{"compound": "Ba3PtPd4Au4", "space_group": "P2", "system": "m/n superlattice, m = 2, n = 2", "method": "PBEsol", "calculated bandgap [eV]": 0.00}